Computed values

Q: What does transition-state theory on r²SCAN+rVV10 (no better than guessing on published processes) give for the initial uptake of tricarbonyl(trimethylenemethane)ruthenium after the inhibitor 1-hexyne (100 Pa; a layer with a one-molecule gap in each cell wherever it stays) on bare TiN(100) compared with a-Si3N4 terminated by 4.3 NH2 and 4.3 NH groups per nm² (at 10 Pa precursor) (remark: this method missed its lab check on sticking probabilities; first steps on ideal surfaces, not a film's selectivity; one patch of a glass that a learned potential made; the limits are for a further step that takes 1 s or no time; the slab has a lower form; this approach missed its lab check on selectivity; uptake on TiN(100) is rough)?
A: The lower limit of log10 of the uptake rate on TiN(100) over that on Si3N4 at 150 °C is -6.2, the lower limit of log10 of the uptake rate on TiN(100) over that on Si3N4 at 250 °C is -7.5, the lower limit of log10 of the uptake rate on TiN(100) over that on Si3N4 at 350 °C is -8.4, the upper bound on log10(r_TiN(100)/r_Si3N4) at 150 °C is 10.8, the upper bound on log10(r_TiN(100)/r_Si3N4) at 250 °C is 10.6 and the upper bound on log10(r_TiN(100)/r_Si3N4) at 350 °C is 8.9.